- clean ruthenium (0001) surface, reaction Hf(NMe2)4 → Hf(NMe2)3* + NMe2* (Hf(NMe2)4 = tetrakis(dimethylamido)hafnium) at a full inhibitor layer of diethyl sulfide (bound by Et2S → C2H5S* + C2H5*; 2.5 per nm²), less one molecule per cell,, 1.57 nm² supercell: rev-vdW-DF2//r2SCAN+rVV10 (remark: not checked against measurements; the inhibitors move aside, over an unknown barrier) adsorbed-product state energy with respect to the isolated reactants -0.64 eV